First-principles data

[r2SCAN meta-GGA] MoLiN2 [R3m, no. 160]: quadrupole resonance frequency of ⁷Li = 0.019 MHz, quadrupole coupling of ⁷Li = 0.037 MHz